{"compound": "2H-phase WS2 (P63/mmc) with 12.5% substitution of Ta for W (dopant density 2.3×10²¹ cm⁻³)", "system": "non-SOC calculation, bulk layered phase, ordered array of charge-neutral dopants, undoped lattice constants from r2SCAN+rVV10", "method": "HSE06 on r²SCAN+rVV10 geometries", "remark": "not checked against measurements", "number of free holes per dopant": 1, "calculated band gap of the undoped host [eV]": 1.576}
{"compound": "Si3Ge (P-4m2) doped with boron to 7.5×10²⁰ cm⁻³ (2.08% of the silicon sites)", "system": "ordered alloy, periodic array of neutral dopants, site beside 4 Si, at the undoped r2SCAN lattice, site symmetry -42m, no spin-orbit coupling", "method": "TASK on r²SCAN geometries", "remark": "not checked against measurements; another form is close in energy, and other methods may prefer it", "number of free holes per dopant": 1}
{"compound": "Si3Ge (P-4m2) doped with boron to 7.5×10²⁰ cm⁻³ (6.25% of the germanium sites)", "system": "neutral dopants arranged periodically in an ordered alloy, fixed undoped r2SCAN cell, without spin-orbit interaction", "method": "DFT-r2SCAN", "remark": "not checked against measurements", "number of free holes per dopant": 1}
{"compound": "InP (F-43m) at 6.25% Be occupancy of the In site (1.2×10²¹ Be atoms per cm³)", "system": "periodically arranged neutral impurities, cell dimensions from r2SCAN+rVV10 for the undoped crystal, no spin-orbit interaction", "method": "LAK on r²SCAN geometries", "remark": "not checked against measurements", "number of free holes per dopant": 1}